First-principles data

Formula	Case	Functional	Remark	Change in transition-state energy from the clean surface, with both energies relative to the gas [eV]
dissociation step N2H4(ad) → 2 NH2(ad) on Ir(211) initially covered with 1.6 × 10¹⁴ acac per cm²	1.82 nm² cell, acac: acetylacetonate	optB88-vdW//rev-vdW-DF2	the same calculation in rev-vdW-DF2 missed its lab check on clean surfaces' barriers; the layer has a lower arrangement that the search missed; the layer rearranges into a higher form than its reference, and a lower one may exist; the search may have missed a lower arrangement of the layer; the clean surface's cell may differ in width	0.00
reaction Rh(acac)(CO)2* → Rh(CH3C(O)CHC(CH2)O)(CO)2* + H* on Rh(211) precovered with 7.9 O per nm²	1.78 nm² cell, acac: acetylacetonate	optB88-vdW//rev-vdW-DF2	the same calculation in rev-vdW-DF2 missed its lab check on clean surfaces' barriers; the layer rearranges into a higher form than its reference, and a lower one may exist; it binds differently on the clean surface	2.77
the reaction TiCpCl3* → TiCl3* + (Cp)* on Al-terminated Al3Ti(110) precovered with 17.1 Al per nm²	1.4 nm² cell	optB88-vdW//rev-vdW-DF2	the same calculation in rev-vdW-DF2 missed its lab check on clean surfaces' barriers; the barrier may be too high, as the path starts above the reactants' lowest state; DFT didn't follow the whole path; the clean surface's value is doubtful; it binds differently on the clean surface	0.80
H loss from SiH3Cl* to give SiH2Cl* and H* on the Si-terminated (10-12) facet of NbSi2 already carrying 5.2 I adatoms per nm²	slab cell with a surface area of 1.53 nm²	RPBE//rev-vdW-DF2	the saddle has no imaginary mode on a rigid slab; the layer rearranges into a higher form than its reference, and a lower one may exist; getting through the layer probably has a higher barrier; it binds differently on the clean surface	0.73
SiH2I2* → SiHI2* + H* on Co/Si-terminated CoSi(100) with 1.9 Cp/nm² preadsorbed	slab cell with a surface area of 1.56 nm²	r2SCAN+rVV10//rev-vdW-DF2	the same calculation in rev-vdW-DF2 missed its lab check on clean surfaces' barriers; the slab's lower magnetic state isn't used; the clean surface's cell may differ in width; the clean surface's value is doubtful	-0.28
reaction Al(N(CH3)2)3* → Al(N(CH3)2)2* + N(CH3)2* on Al/Ni-terminated NiAl(110) precovered with 1.2 iPr-amd per nm²	1.64 nm² cell, iPr-amd: N,N'-diisopropylacetamidinate	RPBE//rev-vdW-DF2	-	2.23
reaction Ru(PhEt)(chd)* → Ru(cyclo[C(CH2CH2)CHCHCHCHCH])(chd)* + H* on Ru(10-15) precovered with 5.9 O per nm²	1.69 nm² cell, PhEt: ethylbenzene, chd: 1,3-cyclohexadiene	RPBE//rev-vdW-DF2	the layer rearranges into a higher form than its reference, and a lower one may exist; the search may have missed a lower arrangement of the layer; the clean surface was searched harder than the layer	2.82
reaction Ni(CH2CHCH2)(Cp)* → Ni(CH2CHCH)(Cp)* + H* on Ni-terminated δ-Ni2Si(100) (axes b < a < c) precovered with 7.6 H per nm²	slab cell with a surface area of 1.05 nm²	optB88-vdW//rev-vdW-DF2	the same calculation in rev-vdW-DF2 missed its lab check on clean surfaces' barriers; the barrier may be too high, as the path starts above the reactants' lowest state; the layer rearranges into a higher form than its reference, and a lower one may exist; it binds differently on the clean surface	1.86
reaction Mo(CH2CHCH2)Cp(CO)2* → Mo(CH2CCH2)Cp(CO)2* + H* on Mo(321) precovered with 6.6 CO per nm²	slab cell with a surface area of 1.67 nm²	rev-vdW-DF2	this method missed its lab check on clean surfaces' barriers; the barrier may be far too high, as the path may not begin at the reactant's lowest pose; the clean surface was searched harder than the layer	1.91
surface reaction Si2Cl6(ads) → 2 SiCl3(ads) on Si-terminated C54-TiSi2(111) with 1.7 C6H6 per nm² coadsorbed	slab cell with a surface area of 1.82 nm²	RPBE//rev-vdW-DF2	only an estimate, as no saddle converged; the clean surface's cell may differ in width; the clean surface's value is doubtful	-0.19
the reaction CoH(PF3)4* → Co(PF3)4* + H* on Si-terminated CoSi2(111) precovered with 6.1 Si per nm²	1.49 nm² cell	RPBE//rev-vdW-DF2	the barrier may be too low, as DFT didn't follow the whole path; the clean surface's cell may differ in width	-0.70
reaction SiH3N(CH3)2* → SiH2N(CH3)2* + H* on Si-terminated IrSi(011) (axes b < a < c) precovered with 3.8 PF3 per nm²	slab cell with a surface area of 1.57 nm²	r2SCAN+rVV10//rev-vdW-DF2	the same calculation in rev-vdW-DF2 missed its lab check on clean surfaces' barriers; the layer rearranges into a higher form than its reference, and a lower one may exist; the clean surface's value is doubtful	1.20
W(CH3)6* → W(CH2)(CH3)5* + H* step on Si-terminated t-WSi2(112) at a CH3 precoverage of 4.8 nm⁻²	slab cell with a surface area of 1.24 nm²	rev-vdW-DF2	this method missed its lab check on clean surfaces' barriers; a lower path, on which other bonds change too, may exist; the clean surface's value is doubtful	1.91
dissociation of adsorbed Al(C2H5)3 into adsorbed Al(C2H5)2 and C2H5 on the Al/Rh-terminated RhAl(110) surface bearing 9.9 F atoms per nm²	slab cell with a surface area of 1.01 nm²	optB88-vdW//rev-vdW-DF2	the same calculation in rev-vdW-DF2 missed its lab check on clean surfaces' barriers; the layer has a lower arrangement that the search missed; the surface itself rearranges; counts from the reactant's rearranged layer; the top may be too high, as its layer is in a higher form than the reactant's; the search may have missed a lower arrangement of the layer; may include a further rebuilding of the surface; it binds differently on the clean surface	-0.93
the reaction Mo(CO)6* → Mo(CO)5* + CO* on Si-terminated tetragonal MoSi2(112) precovered with 4.8 H per nm²	1.65 nm² cell	RPBE//rev-vdW-DF2	it binds differently on the clean surface	0.00
reaction Al(N(CH3)2)3* → Al(N(CH3)2)2* + N(CH3)2* on Al/Sc-terminated Al3Sc(111) precovered with 3.4 N(CH3)2 per nm²	slab cell with a surface area of 2.03 nm²	r2SCAN+rVV10//rev-vdW-DF2	the same calculation in rev-vdW-DF2 missed its lab check on clean surfaces' barriers; the layer rearranges into a higher form than its reference, and a lower one may exist; it binds differently on the clean surface	1.60
SiH3N(CH3)2* → SiH2N(CH3)2* + H*, Ni/Si-terminated NiSi(111), 1.9 Me-amd nm⁻² precoverage	1.54 nm² cell, Me-amd: N,N'-dimethylacetamidinate	optB88-vdW//rev-vdW-DF2	the same calculation in rev-vdW-DF2 missed its lab check on clean surfaces' barriers; the layer rearranges into a higher form than its reference, and a lower one may exist; the search may have missed a lower arrangement of the layer; it binds differently on the clean surface; the clean surface's cell may differ in width; the clean surface's value is doubtful	0.56
Pt(CH3)2(CO)2* → Pt(CH2)(CH3)(CO)2* + H* on Si-terminated PtSi(011) (b < a < c) with 17.7 Pt nm⁻² preadsorbed	slab cell with a surface area of 1.58 nm²	rev-vdW-DF2	this method missed its lab check on clean surfaces' barriers; the surface itself rearranges; only an estimate, as no saddle converged; the clean surface's value is doubtful; it binds differently on the clean surface	-1.29
the reaction Al(CH3)3* → Al(CH3)2* + CH3* on Al-terminated RuAl(100) precovered with 1.9 chd per nm²	1.61 nm² cell, chd: 1,3-cyclohexadiene	r2SCAN+rVV10//rev-vdW-DF2	the same calculation in rev-vdW-DF2 missed its lab check on clean surfaces' barriers; the clean surface's cell may differ in width	-0.16